{"formula": "a-SiO₂ slab with 4.1 surface OH per nm²", "case": "Mo(CO)6 adsorbed on a full inhibitor layer of butanoic acid (bound by nPrCOOH + OH* → C4H7O2* + H2O; 3.4 per nm²), A = 1.45 nm², P = 10 Pa", "xc": "transition-state theory on HSE06-D3(BJ)//r2SCAN+rVV10", "remark": "not checked against measurements; one patch of a glass that a learned potential made; the slab has a lower form; with estimated vibrations", "base-10 logarithm of the equilibrium fractional coverage of the intact adsorbate at 250 °C, without reactions": -7.7}
{"formula": "a-Al₂O₃ slab with 7.2 surface OH per nm²", "case": "MoO2Cl2 adsorbed on a full inhibitor layer of butyltrihydroxysilane (bound by Si(nBu)(OH)3 + OH* → SiC4H11O3* + H2O; 3.6 per nm²), A = 1.11 nm², P = 10 Pa", "xc": "transition-state theory on r2SCAN+rVV10", "remark": "not checked against measurements; one patch of a glass that a learned potential made; the slab has a lower form; with estimated vibrations", "base-10 logarithm of the equilibrium fractional coverage of the intact adsorbate at 400 °C, without reactions": -6.9}